Calculated properties

## HfCl4 adsorbed on bare Ru(10-10), coverage 1.09 per nm², intact
r2SCAN+rVV10 results
net Bader charge of the adsorbate: -0.34 e
adsorbate-induced work function change: 0.08 eV